According to r²SCAN, Ta<sub>5</sub>Zn (P4/mmm, tetragonal) has an absorption of a small sphere in water (400 to 700 nm) of 15 μm²/μm³ and an absorption of a small sphere in water (700 to 1350 nm) of 4.6 μm²/μm³.
At the r²SCAN level, V<sub>2</sub>MoB<sub>4</sub> (Immm, orthorhombic) shows an absorption of a small sphere in water (400 to 700 nm) of 14 μm²/μm³ and an absorption of a small sphere in water (700 to 1350 nm) of 4.9 μm²/μm³.
At the r²SCAN level, CaLa<sub>2</sub>Ag (Immm, orthorhombic) shows an absorption of a small sphere in water (400 to 700 nm) of 23 μm²/μm³ and an absorption of a small sphere in water (700 to 1350 nm) of 4.3 μm²/μm³.
According to r²SCAN, Ti<sub>3</sub>Cr<sub>8</sub>Al (R3m, rhombohedral) has an absorption of a small sphere in water (400 to 700 nm) of 9.9 μm²/μm³ and an absorption of a small sphere in water (700 to 1350 nm) of 2.8 μm²/μm³.
According to r²SCAN, Pd2MnAl (P4/mmm) has an absorption of a small sphere in water (400 to 700 nm) of 15 μm²/μm³ and an absorption of a small sphere in water (700 to 1350 nm) of 5.2 μm²/μm³.
At the r²SCAN level, Pt2SnSb3 (Pm) shows an absorption of a small sphere in water (400 to 700 nm) of 8.9 μm²/μm³ and an absorption of a small sphere in water (700 to 1350 nm) of 4.8 μm²/μm³.
According to r²SCAN, Ti<sub>4</sub>AuC<sub>2</sub>P (P-6m2, hexagonal) has an absorption of a small sphere in water (400 to 700 nm) of 14 μm²/μm³ and an absorption of a small sphere in water (700 to 1350 nm) of 6.1 μm²/μm³.
According to r²SCAN, Ba4RhO6 (I4/mmm) has an absorption of a small sphere in water (400 to 700 nm) of 7.5 μm²/μm³ and an absorption of a small sphere in water (700 to 1350 nm) of 4.3 μm²/μm³.
At the r²SCAN level, Fe<sub>6</sub>ZnInN<sub>2</sub> (R-3m, rhombohedral) shows an absorption of a small sphere in water (400 to 700 nm) of 13 μm²/μm³ and an absorption of a small sphere in water (700 to 1350 nm) of 6.0 μm²/μm³.
According to r²SCAN+U, LaCu3O4 (Pm-3n) has an absorption of a small sphere in water (400 to 700 nm) of 4.2 μm²/μm³ and an absorption of a small sphere in water (700 to 1350 nm) of 13 μm²/μm³.
At the r²SCAN level, ZrCrB (P4/nmm, tetragonal) shows an absorption of a small sphere in water (400 to 700 nm) of 13 μm²/μm³ and an absorption of a small sphere in water (700 to 1350 nm) of 3.7 μm²/μm³.
At the r²SCAN level, ZrPd<sub>6</sub>Al (P4/mmm, tetragonal) shows an absorption of a small sphere in water (400 to 700 nm) of 10 μm²/μm³ and an absorption of a small sphere in water (700 to 1350 nm) of 3.0 μm²/μm³.
At the r²SCAN level, Sc<sub>4</sub>AsSe<sub>4</sub> (I4/m, tetragonal) shows an absorption of a small sphere in water (400 to 700 nm) of 13 μm²/μm³ and an absorption of a small sphere in water (700 to 1350 nm) of 4.8 μm²/μm³.
According to r²SCAN+rVV10, RhGeTe4 (C2/m) has an absorption of a small sphere in water (400 to 700 nm) of 14 μm²/μm³ and an absorption of a small sphere in water (700 to 1350 nm) of 3.6 μm²/μm³.
At the r²SCAN level, Y<sub>4</sub>MgRu<sub>3</sub> (P4/mmm, tetragonal) shows an absorption of a small sphere in water (400 to 700 nm) of 18 μm²/μm³ and an absorption of a small sphere in water (700 to 1350 nm) of 6.3 μm²/μm³.
At the r²SCAN level, Au<sub>7</sub>GeBi<sub>2</sub> (P-4m2, tetragonal) shows an absorption of a small sphere in water (400 to 700 nm) of 15 μm²/μm³ and an absorption of a small sphere in water (700 to 1350 nm) of 3.0 μm²/μm³.
At the r²SCAN level, Ni<sub>3</sub>PdO (Pm-3m, cubic) shows an absorption of a small sphere in water (400 to 700 nm) of 15 μm²/μm³ and an absorption of a small sphere in water (700 to 1350 nm) of 5.8 μm²/μm³.
At the r²SCAN level, NaPd<sub>2</sub>Ge<sub>2</sub> (I4/mmm, tetragonal) shows an absorption of a small sphere in water (400 to 700 nm) of 27 μm²/μm³ and an absorption of a small sphere in water (700 to 1350 nm) of 6.6 μm²/μm³.
At the r²SCAN level, Y<sub>5</sub>ZrN<sub>6</sub> (C2/m, monoclinic) shows an absorption of a small sphere in water (400 to 700 nm) of 5.2 μm²/μm³ and an absorption of a small sphere in water (700 to 1350 nm) of 25 μm²/μm³.
At the r²SCAN level, Heusler Pd<sub>2</sub>HfSn shows an absorption of a small sphere in water (400 to 700 nm) of 15 μm²/μm³ and an absorption of a small sphere in water (700 to 1350 nm) of 5.1 μm²/μm³.
At the r²SCAN level, Y<sub>3</sub>Rh<sub>2</sub>In<sub>3</sub> (P-62m, hexagonal) shows an absorption of a small sphere in water (400 to 700 nm) of 20 μm²/μm³ and an absorption of a small sphere in water (700 to 1350 nm) of 4.9 μm²/μm³.
At the r²SCAN level, Sr<sub>2</sub>MgPd<sub>2</sub> (Fdd2, orthorhombic) shows an absorption of a small sphere in water (400 to 700 nm) of 36 μm²/μm³ and an absorption of a small sphere in water (700 to 1350 nm) of 5.8 μm²/μm³.
At the r²SCAN level, MgPd<sub>7</sub>Te<sub>2</sub> (I4/mmm, tetragonal) shows an absorption of a small sphere in water (400 to 700 nm) of 18 μm²/μm³ and an absorption of a small sphere in water (700 to 1350 nm) of 4.0 μm²/μm³.
At the r²SCAN+rVV10 level, ScSe<sub>5</sub> (Cmcm, orthorhombic) shows an absorption of a small sphere in water (400 to 700 nm) of 22 μm²/μm³ and an absorption of a small sphere in water (700 to 1350 nm) of 4.6 μm²/μm³.
According to r²SCAN, Y<sub>12</sub>Pd<sub>5</sub>In (Immm, orthorhombic) has an absorption of a small sphere in water (400 to 700 nm) of 23 μm²/μm³ and an absorption of a small sphere in water (700 to 1350 nm) of 5.2 μm²/μm³.
At the r²SCAN level, Nb<sub>13</sub>Ru<sub>3</sub> (Amm2, orthorhombic) shows an absorption of a small sphere in water (400 to 700 nm) of 11 μm²/μm³ and an absorption of a small sphere in water (700 to 1350 nm) of 3.1 μm²/μm³.
At the r²SCAN level, TaNb<sub>4</sub>Sn (C2/m, monoclinic) shows an absorption of a small sphere in water (400 to 700 nm) of 12 μm²/μm³ and an absorption of a small sphere in water (700 to 1350 nm) of 4.4 μm²/μm³.
At the r²SCAN level, YPd<sub>3</sub>Al<sub>2</sub> (P6/mmm, hexagonal) shows an absorption of a small sphere in water (400 to 700 nm) of 27 μm²/μm³ and an absorption of a small sphere in water (700 to 1350 nm) of 5.5 μm²/μm³.
According to r²SCAN, Pd<sub>4</sub>Ag<sub>3</sub> (I4/mmm, tetragonal) has an absorption of a small sphere in water (400 to 700 nm) of 21 μm²/μm³ and an absorption of a small sphere in water (700 to 1350 nm) of 4.8 μm²/μm³.
At the r²SCAN level, PtAu<sub>2</sub>Sn<sub>2</sub>Sb<sub>2</sub> (C2/m, monoclinic) shows an absorption of a small sphere in water (400 to 700 nm) of 12 μm²/μm³ and an absorption of a small sphere in water (700 to 1350 nm) of 3.7 μm²/μm³.
According to r²SCAN, Sc<sub>3</sub>NiAl<sub>3</sub>Sn<sub>2</sub> (P-62m, hexagonal) has an absorption of a small sphere in water (400 to 700 nm) of 12 μm²/μm³ and an absorption of a small sphere in water (700 to 1350 nm) of 4.4 μm²/μm³.
At the r²SCAN level, MgAg3Ga7 (P3m1) shows an absorption of a small sphere in water (400 to 700 nm) of 5.9 μm²/μm³ and an absorption of a small sphere in water (700 to 1350 nm) of 1.7 μm²/μm³.